DFT results

At the r²SCAN level, tetragonal LiBiPd2O4 (space group P4/nmm) (600 K) shows a cubic forces at classical thermal displacements percent of harmonic of 22, a four phonon percent of heat carrying phonons scattering of 9 and a tunnelling percent of conductivity of 4.